Simulation summary

| Formula | Symmetry | System | Functional | Remark | ¹⁷O CQ [MHz] | Voronoi spin population of the atom [electrons] |
|---|---|---|---|---|---|---|
| monoclinic HfO2 | P21/c, No. 14 | lead dopant on a hafnium site, charge -1, spin 1/2, about C1 symmetry, nucleus: O with 3 Hf at 2.12 to 2.21 Å and 1 Pb at 2.40 Å, 2.4 Å from the atom with the most spin | r²SCAN on HSE06 geometries | this charge is never the stable one | -0.74 | 0.067 |